[LAK] (010) In2Ga3P2As3 surface (Imm2, orthorhombic), 4.1 Å thick (remark: doubtful: it includes the strain energy of another functional's geometry): surface energy γ = 0.5 J m-2